the learned potential PET-MAD, at its own relaxed structure and not DFT's run on Be4Rh3 (R-3) finished: mean atomic volume of the MLFF-optimized structure = 10.29 A^3/atom, MLFF-predicted E_form after MLFF relaxation = -0.615 eV per atom, ML-potential decomposition energy (negative if stable, all structures relaxed with the same potential) = -8 meV atom⁻¹
the learned potential PET-MAD, at its own relaxed structure and not DFT's run on Ru3Mo3GeP2 (P-62m) finished: mean atomic volume of the MLFF-optimized structure = 13.94 A^3/atom, MLFF-predicted E_form after MLFF relaxation = -0.358 eV per atom, ML-potential decomposition energy (negative if stable, all structures relaxed with the same potential) = 84 meV atom⁻¹
the learned potential PET-OMat, at its own relaxed structure and not DFT's run on DyTeS (P-3m1) finished: mean atomic volume of the MLFF-optimized structure = 30.09 A^3/atom, MLFF-predicted E_form after MLFF relaxation = -1.445 eV per atom, ML-potential decomposition energy (negative if stable, all structures relaxed with the same potential) = 120 meV atom⁻¹
the learned potential PET-OMATPES, at its own relaxed structure and not DFT's run on WCr3O8 (Immm) finished: mean atomic volume of the MLFF-optimized structure = 10.15 A^3/atom, MLFF-predicted E_form after MLFF relaxation = -2.349 eV per atom, ML-potential decomposition energy (negative if stable, all structures relaxed with the same potential) = 3 meV atom⁻¹
the learned potential PET-OMATPES, at its own relaxed structure and not DFT's run on TaUNaO6 (P21) finished: mean atomic volume of the MLFF-optimized structure = 13.91 A^3/atom, MLFF-predicted E_form after MLFF relaxation = -3.036 eV per atom, ML-potential decomposition energy (negative if stable, all structures relaxed with the same potential) = 24 meV atom⁻¹
the learned potential PET-MAD, at its own relaxed structure and not DFT's run on Zr2Sr3O9 (Cmc21) finished: mean atomic volume of the MLFF-optimized structure = 13.44 A^3/atom, MLFF-predicted E_form after MLFF relaxation = -2.985 eV per atom, ML-potential decomposition energy (negative if stable, all structures relaxed with the same potential) = 49 meV atom⁻¹
the learned potential PET-MAD, at its own relaxed structure and not DFT's run on Be3TiP (P4/nmm) finished: mean atomic volume of the MLFF-optimized structure = 10.47 A^3/atom, MLFF-predicted E_form after MLFF relaxation = -0.405 eV per atom, ML-potential decomposition energy (negative if stable, all structures relaxed with the same potential) = 136 meV atom⁻¹
the learned potential PET-OMATPES, at its own relaxed structure and not DFT's run on VSr2O2H3 (I-4m2) finished: mean atomic volume of the MLFF-optimized structure = 13.06 A^3/atom, MLFF-predicted E_form after MLFF relaxation = -1.580 eV per atom, ML-potential decomposition energy (negative if stable, all structures relaxed with the same potential) = 61 meV atom⁻¹